DFT-PBE predicts that Cs2CrBr2Cl2 [Cmce, #64] has a formation energy from the elements of -1.50 eV/atom.
DFT-PBE gives Hf3Ir2Si3 [Cmcm, #63] a formation energy from the elements of -0.97 eV/atom.
r2SCAN+rVV10 predicts that Sr2BN2Cl [R-3m] has a formation energy from the elements of -1.75 eV/atom.
r2SCAN+rVV10 gives Ag2InGaTe4 [I-4, #82] a formation energy from the elements of -0.31 eV/atom.
optB86b-vdW predicts that PaSe2Cl [Cmcm, #63] has a formation energy from the elements of -1.55 eV/atom.
DFT-PBE gives NaBiSe2 [Fd-3m, #227] a formation energy from the elements of -0.74 eV/atom.
r2SCAN+rVV10 predicts that YFe2Br [P-3m1, #164] has a formation energy from the elements of -0.66 eV/atom.
r2SCAN+rVV10 predicts that RbYCdTe3 [Cmcm, #63] has a formation energy from the elements of -1.28 eV/atom.